## 4H-SiC, scandium at the carbon position (ScC), 4H, C(h) site, q = +1, Sc off-site in an interstitial-vacancy-like geometry, no phonon-carrier scattering, n_def = 1e20 cm⁻³
r²SCAN + T-matrix and Boltzmann transport results
remark: this method missed its lab check on dopants that give free carriers; the defect's scattering is probably a little low
average defect scattering rate of 2 THz phonons from the force-constant difference alone: 0.33 ns⁻¹
average defect scattering rate of 3 THz phonons from the force-constant difference alone: 1.9 ns⁻¹
average defect scattering rate of 4 THz phonons from the force-constant difference alone: 7.1 ns⁻¹
average defect scattering rate of 6 THz phonons from the force-constant difference alone: 92 ns⁻¹
average defect scattering rate of 8 THz phonons from the force-constant difference alone: 220 ns⁻¹
average defect scattering rate of 12 THz phonons from the force-constant difference alone: 210 ns⁻¹